DFT results

Within r²SCAN+rVV10, H2O adsorbed on a full inhibitor layer of acetic acid (bound by AcOH + OH* → C2H3O2* + H2O; 3.4 per nm²) on a-SiO2 with an OH site density of 4.1 sites/nm² (1.45 nm² surface unit cell) (remark: one patch of a glass that a learned potential made; the slab has a lower form) is found to have a shortest oxygen–hydrogen distance, from the molecule to the surface of 1.66 angstrom, a shortest hydrogen–oxygen distance, from the molecule to the surface of 2.01 angstrom and a net charge of the adsorbed molecule by Bader charge analysis of 0.02 e.
Au3K2 (space group Immm) (relaxed using the r2SCAN functional, a the shortest axis and c the longest) was studied in PBEsol + Boltzmann transport with a constant mean free path (remark: not checked against measurements), where its [ρ(B) − ρ(0)]/ρ(0) (orbital, B ⊥ J, mean of three axes, Bλ = 100 T nm) equals 1.1 %, its [ρ(B) − ρ(0)]/ρ(0) (orbital, B ⊥ J, mean of three axes, Bλ = 1000 T nm) equals 29 %, its longitudinal Lorentz-force magnetoresistance Δρ/ρ0 (three-axis mean, B × mean free path = 100 T nm) equals 0.40 % and its longitudinal Lorentz-force magnetoresistance Δρ/ρ0 (three-axis mean, B × mean free path = 1000 T nm) equals 8.9 %.